{"formula": "Ga dangling bond with two As and one O back-bond near the Al2O3/cation-terminated In0.5Ga0.5As(001) interface", "case": "0.5 Å into the In0.5Ga0.5As from interface 2, the lower cation-terminated (001) face of In0.5Ga0.5As against Al2O3, total charge 0, reaction: among the atoms of Ga• + HF, a step that breaks In-As, In-F, Al-O and O-H and forms Ga-F, In-H and Al-F", "xc": "r2SCAN+rVV10 + transition-state theory with a kT/h prefactor", "remark": "one path at one site in one model; a more direct path may be much lower; the products have a lower arrangement; not checked against measurements", "log10 of the zero-point-corrected reverse rate per second (at 125 °C)": 10.0, "log10 of the zero-point-corrected reverse rate per second (at 400 °C)": 11.4}
{"formula": "vacant O site near the boundary between non-crystalline HfO2 and non-crystalline In2O3", "case": "2.4 Å into the amorphous In2O3 from interface 1, total charge 0, reaction: the O vacancy + H2 → 2 H on its cations", "xc": "HISS + transition-state theory with a kT/h prefactor", "remark": "one path at one site in one model; a route with other bond changes is lower; an end point may not be fully relaxed; may include a change elsewhere in the stack; not checked against measurements", "log10 of the zero-point-corrected reverse rate per second (at 125 °C)": 1.6, "log10 of the zero-point-corrected reverse rate per second (at 400 °C)": 6.4}